Computed values

Crystal  Symmetry  System  Functional  HSE06 minimum same-k energy spacing from the lowest conduction band to the next near the conduction band minimum (up to 5 eV) [eV]
ordered Ba0.75Sr0.25TiO3  I4mm  carriers: electrons  HSE06  0.35
LaYO3  Ibca  -  HSE06  0.36
LaSb3O9  Cmcm  -  HSE06  1.14
BaTa2O6  Pbam  -  HSE06  0.16